Calculated properties

| Crystal | Space group | Method | Bandgap calculated with the HSE06 hybrid functional [eV] |
|---|---|---|---|
| SnSrRaO₄ | C2/m, no. 12 | HSE06 | 4.06 |